| crystal | space group | functional | result |
|---|---|---|---|
| Sb2SiO5 | No. 15 | DFT-r2SCAN | density ρ 4.22 g cm⁻³; decomposition energy ΔE_d (compound minus competing phases) 32 meV atom⁻¹; E_coh 4.98 eV atom⁻¹ |
| rutile TiO2 | No. 136 | derived from a calculation of effective masses (r2SCAN on HSE06's structure, without spin-orbit coupling) | electron Fermi surface complexity factor 3.6 |